Calculated properties

With PBEsol, we obtain for AgCu8Se6 [R-3] a density of states N(E) averaged over approximately E_F ± 0.4 eV of 0.493 states/eV per atom.

Calculations on Zr on the Y site in cubic Laves phase YCo2 [Fd-3m] (1 in 8) with PBEsol+DMFT yield a largest paramagnetic-state d-shell local moment at long times of 0.391 Bohr magnetons and a max. d-shell μ_inst of 1.509 Bohr magnetons.

Calculations on the (110) surface of V4MoMn5 [P4/mmm] (8.1 Å film) with r2SCAN yield a density of states N(E) averaged over approximately E_F ± 0.2 eV of 0.793 states/eV per atom.

Calculations on Au on the Ta site in TaSi2 (tantalum disilicide) [P3112] (1 in 9) with PBEsol yield a ΔE_sub of 3.63 eV.

With HSE06, we obtain for Li2SrGeS4 [I-42m] a calculated smallest direct gap of 3.174 eV. When it is measured, the band gap is 3.75 eV (tetragonal).

With mBEEF, we obtain for a (110)-oriented slab of WIr (about 8 Å thick ({100} on the underlying cubic axes)) a work function φ of 4.99 eV.

With HSE06, we obtain for Mo on the Ir site in L12 NbIr3 (1 in 24) a density of states N(E) averaged over approximately E_F ± 0.4 eV of 0.296 states/eV per atom.

Calculations on ZrMoS2Te2 [Cm] with MGGAC yield a calculated E_gap of 0.00 eV.

Calculations on the Ba2SrGe6(100) surface [Immm] (4.7 Å film) with HSE06 yield a calculated E_gap of 0.95 eV.

With r2SCAN, we obtain for Pt on the Au site in MnPd9Au2 [P4/mmm] (1 in 8) a density of states N(E) averaged over approximately E_F ± 0.4 eV of 0.984 states/eV per atom, a spin polarisation of the electronic states near the Fermi level of -15.47 %, a total spin moment per cell of 26.48 Bohr magnetons and a largest local magnetic moment (spin contribution) of 4.267 Bohr magnetons.

With LDA, we obtain for the CuSiAsS(11-20) surface [R3m] (9.4 Å film) (remark: doubtful: it includes the strain energy of another functional's geometry) a γ_surf of 0.77 J/m^2.

With PBEsol, we obtain for the Cu2Sb-type manganese aluminum germanide(100) surface (9.6 Å film) a mean nearest-neighbor separation of 2.473 Å, a slab thickness d between the centres of the outermost atoms of 7.986 Å and a shortest interatomic distance d_min of 2.431 Å.

Calculations on ZrPtPd2 [P4/mmm] with r2SCAN yield a volume of 16.1 Å^3/atom.

Calculations on As on the Te site (site 2 of 3) in Zn3SeTe2 [Pmm2] (1 in 8) with r2SCAN yield a ΔE_sub of 1.34 eV.

With rMS-RPBEl, we obtain for Pb on the Tl site (site 1 of 2) in RbLaTl2I6 [R3] (1 in 6) a calculated width of the largest electronic gap close to E_F of 2.471 eV and a calculated gap between the highest occupied and lowest unoccupied levels of 0.321 eV.

With EV93, we obtain for YCu3Ga2 [P6/mmm] a density of states N(E) averaged over approximately E_F ± 0.4 eV of 0.469 states/eV per atom.